Simulation summary

wurtzite Ga0.75Sc0.25N with La on 2.08% of the cation sites, stress-free, one quasi-random Ga35Sc12LaN48 cell, single domain by r²SCAN (remark: not checked against measurements) -> e33 piezoelectric coefficient 1.49 C/m2, e31 piezoelectric coefficient -0.49 C/m2, e15 piezoelectric coefficient -0.29 C/m2, substrate-clamped piezoelectric coefficient (e31,f) -1.14 C/m2
polar o-HfO2 with 3.12% of the cations replaced by Ba and 1.56% of the O sites left vacant as compensation, single-domain (001) epitaxial film at +3% in-plane biaxial strain, single Hf31BaO63 SQS, 1 ∥ long axis, 3 ∥ polarization defined relative to the fluorite phase by GGA-PBEsol (remark: not checked against measurements) -> e33 piezoelectric coefficient -3.34 C/m2, e31 piezoelectric coefficient -6.00 C/m2, e32 piezoelectric coefficient -3.30 C/m2, e15 piezoelectric coefficient -0.98 C/m2, e24 piezoelectric coefficient 0.06 C/m2
wurtzite-type AlN with scandium substituted on 33.3% of the cation sites, (0001) film, ε_xx = ε_yy = +2%, single SQS cell (Al32Sc16N48), single ferroelectric domain by r2SCAN+rVV10 (remark: not checked against measurements) -> e33 piezoelectric coefficient 3.29 C/m2, e31 piezoelectric coefficient -0.73 C/m2, e15 piezoelectric coefficient -0.12 C/m2, substrate-clamped piezoelectric coefficient (e31,f) -3.39 C/m2
ZrO2:(Ge,Ti) in the polar Pca2₁ phase, on 3.12% and 3.12% of cation sites respectively, zero stress, single Zr30GeTiO64 SQS, single domain, axis 1 ∥ long axis, axis 3 ∥ P (fluorite reference) by r2SCAN+rVV10 (remark: not checked against measurements) -> e33 piezoelectric coefficient -2.04 C/m2, e31 piezoelectric coefficient -2.68 C/m2, e32 piezoelectric coefficient -2.39 C/m2, e15 piezoelectric coefficient -0.45 C/m2, e24 piezoelectric coefficient 0.90 C/m2
Al-doped polar orthorhombic HfO2 (Pca2₁) with Al on 6.25% of cation sites, compensating vacancies on 1.56% of O sites, and the dopants filling adjacent cation planes normal to b in turn, zero stress, Hf30Al2O63 supercell, single domain, axis 1 ∥ long axis, axis 3 ∥ P (fluorite reference) by GGA-PBEsol (remark: not checked against measurements) -> e33 piezoelectric coefficient -1.59 C/m2, e31 piezoelectric coefficient -2.09 C/m2, e32 piezoelectric coefficient -1.50 C/m2, e15 piezoelectric coefficient -0.30 C/m2, e24 piezoelectric coefficient 0.68 C/m2
wurtzite-type Al0.67Sc0.33N with gallium substituted on 25% of the cation sites, cell and ions relaxed to zero stress, one Al20Sc16Ga12N48 SQS cell, single ferroelectric domain by DFT-LDA (remark: not checked against measurements) -> e33 piezoelectric coefficient 2.42 C/m2, e31 piezoelectric coefficient -0.73 C/m2, e15 piezoelectric coefficient -0.28 C/m2, substrate-clamped piezoelectric coefficient (e31,f) -2.33 C/m2
polar o-Hf0.5Zr0.5O2 with 3.12% of the cations replaced by Be and 1.56% of the O sites left vacant as compensation, single-domain (001) epitaxial film at +2% in-plane biaxial strain, single Zr16Hf15BeO63 SQS, 1 ∥ long axis, 3 ∥ polarization defined relative to the fluorite phase by GGA-PBEsol (remark: not checked against measurements) -> e33 piezoelectric coefficient -1.84 C/m2, e31 piezoelectric coefficient -2.53 C/m2, e32 piezoelectric coefficient -1.73 C/m2, e15 piezoelectric coefficient -0.47 C/m2, e24 piezoelectric coefficient 0.54 C/m2
polar orthorhombic (Pca21) ZrO2 with Cd on 3.12% of the cation sites and compensating vacancies on 1.56% of the O sites, stress-free, one quasi-random Zr31CdO63 cell, single domain, axis 1 the long one and 3 along the polarization as counted from fluorite by r²SCAN (remark: not checked against measurements) -> e33 piezoelectric coefficient -1.26 C/m2, e31 piezoelectric coefficient -1.67 C/m2, e32 piezoelectric coefficient -1.82 C/m2, e15 piezoelectric coefficient -0.25 C/m2, e24 piezoelectric coefficient 0.68 C/m2
polar o-HfO2 with 12.5% of the cations replaced by Al and 3.12% of the O sites left vacant as compensation, single-domain (001) epitaxial film at 0% in-plane biaxial strain, single Hf28Al4O62 SQS, 1 ∥ long axis, 3 ∥ polarization defined relative to the fluorite phase by GGA-PBEsol (remark: not checked against measurements; a more distorted form of the stress-free polar phase is lower) -> e33 piezoelectric coefficient -2.34 C/m2, e31 piezoelectric coefficient -2.28 C/m2, e32 piezoelectric coefficient -1.72 C/m2, e15 piezoelectric coefficient -0.22 C/m2, e24 piezoelectric coefficient 0.48 C/m2
polar o-Hf0.5Zr0.5O2 with 18.8% of the cations replaced by Al and 4.69% of the O sites left vacant as compensation, zero stress, single Hf13Zr13Al6O61 SQS, single domain, axis 1 ∥ long axis, axis 3 ∥ P (fluorite reference) by HSE (remark: not checked against measurements) -> e33 piezoelectric coefficient -2.27 C/m2, e31 piezoelectric coefficient -2.01 C/m2, e32 piezoelectric coefficient -1.72 C/m2, e15 piezoelectric coefficient -0.18 C/m2, e24 piezoelectric coefficient 0.52 C/m2
wurtzite GaN with Er on 4.17% of the cation sites, stress-free, one quasi-random Ga46Er2N48 cell, single domain by DFT-LDA (remark: not checked against measurements) -> e33 piezoelectric coefficient 0.91 C/m2, e31 piezoelectric coefficient -0.48 C/m2, e15 piezoelectric coefficient -0.33 C/m2, substrate-clamped piezoelectric coefficient (e31,f) -0.74 C/m2
ZrO2:(In,Ta) in the polar Pca2₁ phase, on 6.25% and 6.25% of cation sites respectively, zero stress, single Zr28In2Ta2O64 SQS, single domain, axis 1 ∥ long axis, axis 3 ∥ P (fluorite reference) by GGA-PBEsol (remark: not checked against measurements) -> e33 piezoelectric coefficient -1.59 C/m2, e31 piezoelectric coefficient -1.90 C/m2, e32 piezoelectric coefficient -1.76 C/m2, e15 piezoelectric coefficient -0.28 C/m2, e24 piezoelectric coefficient 0.76 C/m2
ferroelectric orthorhombic (Pca2_1) ZrO2 with 1.56% uncompensated oxygen vacancies (per O site), (001) film, ε_biaxial = 0%, Zr32O63 per cell, monodomain, long axis ∥ x_1, P (vs. fluorite) along +x_3 by GGA-PBEsol (remark: not checked against measurements) -> e33 piezoelectric coefficient -1.74 C/m2, e31 piezoelectric coefficient -1.46 C/m2, e32 piezoelectric coefficient -1.77 C/m2, e15 piezoelectric coefficient -0.24 C/m2, e24 piezoelectric coefficient 0.77 C/m2
wurtzite AlN with Zn on 25% of the cation sites and Ta on 12.5% of the cation sites, stress-free, one quasi-random Al30Zn12Ta6N48 cell, single domain by r²SCAN (remark: not checked against measurements) -> e33 piezoelectric coefficient 1.62 C/m2, e31 piezoelectric coefficient -0.45 C/m2, e15 piezoelectric coefficient -0.24 C/m2, substrate-clamped piezoelectric coefficient (e31,f) -1.08 C/m2
wurtzite-type AlN with boron substituted on 16.7% of the cation sites, cell and ions relaxed to zero stress, one Al40B8N48 SQS cell, single ferroelectric domain by DFT-LDA (remark: not checked against measurements) -> e33 piezoelectric coefficient 1.45 C/m2, e31 piezoelectric coefficient -0.58 C/m2, e15 piezoelectric coefficient -0.24 C/m2, substrate-clamped piezoelectric coefficient (e31,f) -1.03 C/m2
ferroelectric orthorhombic (Pca2_1) Hf0.25Zr0.75O2 with 3.12% uncompensated oxygen vacancies (per O site), zero stress, single Zr24Hf8O62 SQS, single domain, axis 1 ∥ long axis, axis 3 ∥ P (fluorite reference) by r2SCAN+rVV10 (remark: not checked against measurements) -> e33 piezoelectric coefficient -1.94 C/m2, e31 piezoelectric coefficient -1.48 C/m2, e32 piezoelectric coefficient -1.72 C/m2, e15 piezoelectric coefficient -0.23 C/m2, e24 piezoelectric coefficient 0.69 C/m2